First-principles data

Q: What does DFT (r2SCAN) give for Si at the Cu/TiN coincidence phase boundary with (111) planes facing each other and N-terminated TiN (one impurity atom per 0.66 nm², near-coincidence match of 4:3 surface cells, in-plane rotation 30°, misfit accommodated by straining TiN -2.4% and -2.4%) (remark: not checked against measurements; an idealized interface, with no sites tried inside the TiN)?
A: The ΔE_seg (free surface) for a solute moving from a bulk Cu substitutional site onto the Cu fracture surface, negative if bound is -0.44 eV.

Task: estimate the DFT (r2SCAN) result for Ti at the Cu Σ3 (111)[1-10] symmetric tilt GB (fcc) (area per solute atom of 0.66 nm²) (remark: not checked against measurements).
Answer: ΔE_seg,FS from substitutional bulk Cu, minimum-energy site on either fracture surface, negative if bound -0.03 eV

Q: What does DFT (r2SCAN) give for P at the coincidence interface of Cu(111) with N-terminated WC-type TaN(0001) (one solute atom per 0.66 nm², matched at 4:3 surface cells, rotated by 30°, TaN strained by -0.6% and -0.6%) (remark: not checked against measurements; an idealized interface, with no sites tried inside the TaN; the fracture surfaces are metastable)?
A: The E_seg,FS (solute, bulk Cu substitutional site to TaN fracture surface, negative if bound) is -1.45 eV.